{"compound": "InSn₃Te₄ (210)", "space_group": "P4/mmm, #123", "method": "DFT-r2SCAN", "E_surf [J/m²]": 0.25}
{"compound": "NaCaP (202̄1)", "space_group": "P6̄2m, #189", "method": "DFT-r2SCAN", "E_surf [J/m²]": 0.75}
{"compound": "ScGa₇N₈ (010)", "space_group": "Cm, #8", "method": "DFT-r2SCAN", "E_surf [J/m²]": 2.53}
{"compound": "ScNi₃Si₂ (100)", "space_group": "C2/m, #12", "method": "DFT-r2SCAN", "E_surf [J/m²]": 1.98}
{"compound": "TiMn2B4", "space_group": "Immm", "system": "(001) surface", "method": "DFT-r2SCAN", "E_surf [J/m²]": 2.20}
{"compound": "TiV₅ (112̄)", "space_group": "C2/m, #12", "method": "DFT-r2SCAN", "E_surf [J/m²]": 2.28}
{"compound": "Fe₁₃Co₂ (401̄)", "space_group": "C2/m, #12", "method": "DFT-r2SCAN", "E_surf [J/m²]": 2.64}
{"compound": "Ho₃AlC₃ (102)", "space_group": "Pnma, #62", "method": "DFT-r2SCAN", "remark": "perhaps lowered by a distortion", "E_surf [J/m²]": 1.64}
{"compound": "Nb4GaC2", "space_group": "Cmcm", "system": "(131) surface", "method": "DFT-r2SCAN", "E_surf [J/m²]": 2.40}
{"compound": "Ti₅As₃ (101̄0)", "space_group": "P6₃/mcm, #193", "method": "DFT-r2SCAN", "E_surf [J/m²]": 1.43}
{"compound": "Zr₅NbC₆ (131)", "space_group": "C2/m, #12", "method": "DFT-r2SCAN", "E_surf [J/m²]": 1.62}
{"compound": "NbAg₂ (112̄0)", "space_group": "P6/mmm, #191", "method": "DFT-r2SCAN", "E_surf [J/m²]": 1.72}
{"compound": "nickeline (NiAs)", "space_group": "P6₃/mmc, #194", "system": "(101̄0) slab, NM calculation", "method": "DFT-r2SCAN", "E_surf [J/m²]": 0.90}
{"compound": "CaNi₂As₂ (001)", "space_group": "I4/mmm, #139", "system": "NM calculation", "method": "DFT-r2SCAN", "E_surf [J/m²]": 0.88}
{"compound": "Eu3Pd3ZnAs4", "space_group": "Pmmm", "system": "(103) surface", "method": "DFT-r2SCAN", "E_surf [J/m²]": 0.85}
{"compound": "Gd₃InO₆ (213̄1)", "space_group": "R3̄, #148", "method": "DFT-r2SCAN", "E_surf [J/m²]": 1.25}
{"compound": "Ni₂Zn₃Si (331)", "space_group": "Fd3̄m, #227", "system": "NM calculation", "method": "DFT-r2SCAN", "E_surf [J/m²]": 1.64}
{"compound": "Zr21S8", "space_group": "I4/m", "system": "(410) surface", "method": "DFT-r2SCAN", "remark": "perhaps lowered by a distortion", "E_surf [J/m²]": 1.67}
{"compound": "Fe₃Al₂Si₃ (010)", "space_group": "P1̄, #2", "system": "NM calculation", "method": "DFT-r2SCAN", "E_surf [J/m²]": 2.00}
{"compound": "In3AlP4", "space_group": "I-42m", "system": "(110) surface", "method": "DFT-r2SCAN", "E_surf [J/m²]": 0.80}
{"compound": "Cu2ZnGeSe2S2", "space_group": "Pmn21", "system": "(120) surface", "method": "DFT-r2SCAN", "E_surf [J/m²]": 0.28}
{"compound": "Hf₃ZnO (111)", "space_group": "Pm3̄m, #221", "method": "DFT-r2SCAN", "E_surf [J/m²]": 1.40}
{"compound": "Ti3NbAl2", "space_group": "P-3m1", "system": "(0001) surface", "method": "DFT-r2SCAN", "E_surf [J/m²]": 2.03}
{"compound": "YZrF₇ (001)", "space_group": "P2₁, #4", "method": "DFT-r2SCAN", "E_surf [J/m²]": 0.31}
{"compound": "RhAu₈ (411)", "space_group": "I4/mmm, #139", "method": "DFT-r2SCAN", "E_surf [J/m²]": 1.06}
{"compound": "Bi2O2(SO4)", "space_group": "C2/c", "system": "(101) surface", "method": "r2SCAN+rVV10", "E_surf [J/m²]": 0.65}
{"compound": "Ti2InC", "space_group": "P63/mmc", "system": "(10-10) surface", "method": "DFT-r2SCAN", "E_surf [J/m²]": 1.87}
{"compound": "MoRu₂ (100)", "space_group": "C2/m, #12", "method": "DFT-r2SCAN", "E_surf [J/m²]": 3.05}
{"compound": "chalcopyrite ZnGeSb₂ (213)", "method": "DFT-r2SCAN", "remark": "may be polar", "E_surf [J/m²]": 0.65}
{"compound": "Mg₂Sc₃CrS₈ (011̄2)", "space_group": "R3̄m, #166", "method": "DFT-r2SCAN", "remark": "may be polar", "E_surf [J/m²]": 0.81}
{"compound": "Ba₃MnN₃ (101̄2)", "space_group": "P6₃/m, #176", "method": "DFT-r2SCAN", "E_surf [J/m²]": 0.55}
{"compound": "HfZrO4", "space_group": "P-1", "system": "(110) surface", "method": "r2SCAN+rVV10", "E_surf [J/m²]": 1.76}